First-principles data

[DFT (r2SCAN)] tetragonal Sc₂Mg₂Ag (103) [#139], outermost layer half a plane of Ag, subsurface Sc: shift of the outer Ag atoms toward the vacuum, relative to the slab midplane = -0.30 Å
[DFT (r2SCAN)] ScAl2F9 [P-3m1], (10-10) surface, ending in half a plane of F over AlF, 2 F and ScF: shift of the outer F atoms toward the vacuum, relative to the slab midplane = 0.39 Å
[DFT (r2SCAN)] CrVO4-type InPO4 [Cmcm], (111) surface, ending in half a plane of In over O: shift of the outer In atoms toward the vacuum, relative to the slab midplane = -0.84 Å
[DFT (r2SCAN)] B2 RhGa [Pm-3m], (100) surface, ending in half a plane of Ga over Rh: shift of the outer Ga atoms toward the vacuum, relative to the slab midplane = -0.25 Å
[DFT (r2SCAN)] cubic Pd₂ZrIn (110) [#225], outermost layer Pd₂ZrIn, subsurface Pd₂ZrIn: shift of the outer Pd atoms toward the vacuum, relative to the slab midplane = -0.13 Å, shift of the outer Zr atoms toward the vacuum, relative to the slab midplane = -0.03 Å, shift of the outer In atoms toward the vacuum, relative to the slab midplane = 0.07 Å
[DFT (r2SCAN)] trigonal Sr₃CrTi₂O₉ (10-10) [#164], outermost layer half a plane of O, subsurface SrTiO: shift of the outer O atoms toward the vacuum, relative to the slab midplane = 0.35 Å
[r²SCAN+U] FeF3 [Pm-3m], (100) surface, ending in half a plane of F over FeF2: shift of the outer F atoms toward the vacuum, relative to the slab midplane = 0.03 Å
[DFT (r2SCAN)] orthorhombic ZrMnP (210) [#62], outermost layer P, subsurface Zr: shift of the outer P atoms toward the vacuum, relative to the slab midplane = 0.04 Å
[DFT (r2SCAN)] tetragonal BiCuOTe (101) [#129], outermost layer Te, subsurface CuO: shift of the outer Te atoms toward the vacuum, relative to the slab midplane = 0.14 Å
[DFT (r2SCAN)] orthorhombic Co₅Ga₆ (011) [#71], outermost layer Ga, subsurface Co and Ga: shift of the outer Ga atoms toward the vacuum, relative to the slab midplane = -0.08 Å
[DFT (r2SCAN)] YSc2InO [P4/mmm], (101) surface, ending in half a plane of YSc over ScInO: shift of the outer Y atoms toward the vacuum, relative to the slab midplane = 0.08 Å, shift of the outer Sc atoms toward the vacuum, relative to the slab midplane = -0.17 Å
[DFT (r2SCAN)] orthorhombic KCuNpS₃ (010) [#63], outermost layer K, subsurface 2 S: shift of the outer K atoms toward the vacuum, relative to the slab midplane = -0.45 Å
[r²SCAN+U] Bi2NiMnO6 [P21/c], (010) surface, ending in O over O: shift of the outer O atoms toward the vacuum, relative to the slab midplane = -0.08 Å
[DFT (r2SCAN)] monoclinic Na₂BeGeO₄ (102) [#14], outermost layer NaO, subsurface Na: shift of the outer O atoms toward the vacuum, relative to the slab midplane = 0.00 Å, shift of the outer Na atoms toward the vacuum, relative to the slab midplane = 0.06 Å
[DFT (r2SCAN)] two-layer pseudowollastonite (CaSiO₃) [#15], (11-1) surface plane, outermost layer Ca, subsurface O, SiO, O and Ca: shift of the outer Ca atoms toward the vacuum, relative to the slab midplane = -0.82 Å
[DFT (r2SCAN)] D019 Ti₃Al (10-10), outermost layer TiAl, subsurface 2 Ti: shift of the outer Al atoms toward the vacuum, relative to the slab midplane = -0.04 Å, shift of the outer Ti atoms toward the vacuum, relative to the slab midplane = 0.00 Å
[DFT (r2SCAN)] tetragonal Sr₂MgAu₄Al₃ (112) [#115], outermost layer Al, subsurface Au: shift of the outer Al atoms toward the vacuum, relative to the slab midplane = -0.13 Å
[r²SCAN+U] phosphophyllite (Zn₂Fe(PO₄)₂·4H₂O), (001) surface plane, outermost layer O (out of PO), subsurface O, H, P (out of PO) and H: shift of the outer O atoms toward the vacuum, relative to the slab midplane = -0.11 Å
[DFT (r2SCAN)] antifluorite Li₂Se (331), outermost layer Li, subsurface Se: shift of the outer Li atoms toward the vacuum, relative to the slab midplane = -0.11 Å
[DFT (r2SCAN)] monoclinic ScRe₂O₆ (11-1) [#14], outermost layer O, subsurface 2 O: shift of the outer O atoms toward the vacuum, relative to the slab midplane = 0.02 Å
[DFT (r2SCAN)] YCuSb2 [P4/nmm], (101) surface, ending in Sb over CuSb: shift of the outer Sb atoms toward the vacuum, relative to the slab midplane = -0.03 Å
[r²SCAN+rVV10] tetragonal MgInGaTe₄ (110) [#82], outermost layer half a plane of MgGa, subsurface Te: shift of the outer Mg atoms toward the vacuum, relative to the slab midplane = -1.33 Å, shift of the outer Ga atoms toward the vacuum, relative to the slab midplane = -0.50 Å
[DFT (r2SCAN)] orthorhombic Cs₂Li₃GaO₄ (011) [#72], outermost layer Li, subsurface O: shift of the outer Li atoms toward the vacuum, relative to the slab midplane = -0.18 Å
[DFT (r2SCAN)] triclinic Na₂S₂O₇ (100) [#2], outermost layer O, subsurface NaO: shift of the outer O atoms toward the vacuum, relative to the slab midplane = 0.08 Å